First-principles data

At the r²SCAN+rVV10//rev-vdW-DF2 level, the reaction H2O* + I* → HI* + OH* on Mo(321) precovered with 6.3 I per nm² (1.11 nm² cell) (remark: the same calculation in rev-vdW-DF2 missed its lab check on clean surfaces' barriers; an adsorbed state may be short-lived) shows a transition-state energy relative to the separately adsorbed products of 0.88 eV.